Computed values

hybrid DFT (HSE06) gives Ra2ScOsO6 in Fm-3m, No. 225 a calculated minimum direct band gap of 1.95 eV.